DFT results

[G₀W₀@r2SCAN] Li2O6TeW (space group P2_1/c), geometry: r2SCAN: computed minimum direct band gap = 5.86 eV
[HLE17] defect chalcopyrite CdGa2S4 (space group I-4), on the r2SCAN structure: computed minimum direct band gap = 2.92 eV [experiment: smallest direct gap = 3.44 eV (optical absorption)]
[HSEsol] spinel Cr2FeS4: computed minimum direct band gap = 1.85 eV
[PBE0] rock-salt BaO (space group Fm-3m): computed minimum direct band gap = 4.03 eV [experiment: smallest direct gap = 3.98 eV (NaCl type, single crystal, 2 K, direct gap at X point)]
[r2SCAN0] Cs2Sb (space group Pnma): computed minimum direct band gap = 1.59 eV
[LC-ωPBE] calcite-type BGaO3, geometry: r2SCAN: computed minimum direct band gap = 12.13 eV
[HSE06+D3] Ba2InSmTe5 (space group Cmc2_1) (remark: 4f levels left out): computed minimum direct band gap = 1.34 eV
[G₀W₀@HSE06] yellow-phase CsI3Sn (space group Pnma), r2SCAN+rVV10 optimized structure: computed minimum direct band gap = 3.57 eV
[PBE0] B5CdK3O10 (space group P2_1/c) (remark: it relaxed far from the starting structure): computed minimum direct band gap = 6.26 eV
[r2SCAN0] Pb3Bi(PO4)3 (space group Cc): computed minimum direct band gap = 6.26 eV
[r2SCANh] ilmenite FeTiO3 (space group R-3), on the r2SCAN+U structure: computed minimum direct band gap = 1.84 eV
[PBEsol] orthorhombic perovskite FeO3Sm (remark: 4f levels left out): computed minimum direct band gap = 0.40 eV [experiment: optical gap = 2.06 eV]